First-principles data

formula & space group & case & method & result \\
\hline
(1 0 0) RuNiSi$_{2}$ surface & No. 4 & 13.7 Å thick layer & PBEsol & mean nearest-neighbor separation 2.344 Å; film thickness (nucleus to nucleus) 12.59 Å; separation of the closest pair of atoms 2.294 Å \\
(1 0 0) Hf$_{2}$Ta$_{3}$ surface & No. 12 & 20.7 Å thick layer & LDA & mean nearest-neighbor separation 2.770 Å; film thickness (nucleus to nucleus) 18.92 Å; separation of the closest pair of atoms 2.681 Å \\
(10$\bar{1}$0) CoGe$_{2}$ surface & No. 164 & 5.3 Å thick layer & PBE & mean nearest-neighbor separation 2.397 Å; film thickness (nucleus to nucleus) 3.669 Å; separation of the closest pair of atoms 2.385 Å \\
(11$\bar{2}$0) Hf$_{2}$CN surface & No. 166 & 6.4 Å thick layer & r2SCAN & mean nearest-neighbor separation 2.135 Å; film thickness (nucleus to nucleus) 4.984 Å; separation of the closest pair of atoms 2.091 Å \\
(11$\bar{2}$0) ZnSnTe$_{3}$ surface & No. 160 & 4.2 Å thick layer & PBEsol & mean nearest-neighbor separation 2.742 Å; film thickness (nucleus to nucleus) 2.493 Å; separation of the closest pair of atoms 2.675 Å \\
(1 1 0) tetragonal WSi$_{2}$ surface & No. 139 & 4.6 Å thick layer & PBE & mean nearest-neighbor separation 2.553 Å; film thickness (nucleus to nucleus) 2.459 Å; separation of the closest pair of atoms 2.553 Å \\
LaBiO$_{2}$I$_{2}$ & No. 99 & 2D sheet, layer count 1 & PBE+D3(BJ) & mean nearest-neighbor separation 2.726 Å; z$_{max}$ − z$_{min}$ of the atomic positions 6.194 Å; a-axis lattice constant 4.070 Å \\
(0 1 0) eta-AuSn$_{4}$ surface & No. 68 & 11.8 Å thick layer & PBEsol & mean nearest-neighbor separation 2.834 Å; film thickness (nucleus to nucleus) 8.746 Å; separation of the closest pair of atoms 2.795 Å \\